crystal, symmetry, system, theory, remark, result
KScSe2, R-3m, "neutral interstitial Se (Se_i), simulation box of 28 atoms", DFT (PBEsol), -, theoretical maximum bandgap in the neighbourhood of the Fermi energy 1.501 eV; theoretical energy gap between occupied and unoccupied states 1.501 eV
RuPt2O6, P-31m, -, SCAN, -, theoretical E_gap 0.00 eV
V8Ru, I4/mmm, "Cr at the vanadium position (Cr_V) (next to 2 Ru and 6 V), 1-in-24 replacement", r2SCAN+rVV10, -, density of states N(E) averaged over approximately EF ± 0.4 eV 1.143 states/eV per atom
NbWSnS6, Cm, "sheet, 1 layer", r2SCAN+D3(BJ), -, density of states N(E) averaged over approximately EF ± 0.2 eV 0.359 states/eV per atom
Ba3Zn2P4, C2/m, -, DFT (r2SCAN), -, a-axis length 16.58 Å; cell parameter along the b axis 4.374 Å; lattice parameter c 7.039 Å
SnGe5, Cmc21, "(110) surface, 12.3 Å film, hydrogen-capped", HISS, -, E_vac − E_CBM 3.28 eV
Zr5Pb3Te, P6_3/mcm, "Hf at the Zr position (Hf_Zr) (8-fold site), 1-in-20 replacement", SOGGA11, -, density of states N(E) averaged over approximately EF ± 0.4 eV 0.548 states/eV per atom
Ti3WO8, P2, -, vdW-DF-cx, doubtful: it includes the strain energy of another functional's geometry, enthalpy of formation -2.97 eV per atom
Fe7Co, Pmmm, "neutral Fe vacancy (site 4 of 5), 32-atom cell", DFT (PBEsol), -, density of states N(E) averaged over approximately EF ± 0.4 eV 0.928 states/eV per atom; spin polarisation in the vicinity of the Fermi level 15.92 %; total spin magnetic moment of the cell 68.03 Bohr magnetons; largest single-site spin moment (m_max) 2.519 Bohr magnetons
ordered In0.5Ga0.5Sb, C222, "Cd at the In position (Cd_In), 1-in-8 replacement", OFR2, doubtful: it includes the strain energy of another functional's geometry, energy of substitution 0.09 eV
Cs2LiIrBr6, P-3m1, -, DFT-LDA, -, atomic volume 27.9 Å³/atom
Nb3Te4, P6_3/m, "Cu at the Nb position (Cu_Nb), 1-in-12 replacement", DFT (r2SCAN), -, density of states N(E) averaged over approximately EF ± 0.4 eV 0.400 states/eV per atom
PdPtNi2GeTi, P4mm, -, hybrid DFT (HSE06), doubtful: it includes the strain energy of another functional's geometry, mixing energy relative to Pd2Ni2GeTi and Pt2Ni2GeTi in the P4mm structure 23.01 meV/atom
ScTi3, -, "(001) film, about 9 Å thick ({0001} on the underlying hexagonal axes), with La for the outermost Sc", DFT (PBEsol), -, theoretical E_gap 0.00 eV
RbPbAs, P63mc, "neutral Pb vacancy, 24-atom cell", DFT (r2SCAN), -, total spin magnetic moment of the cell 1.997 Bohr magnetons; largest single-site spin moment (m_max) 0.391 Bohr magnetons
Hf3Rh2In3, P-62m, -, DFT (r2SCAN), -, theoretical E_gap 0.00 eV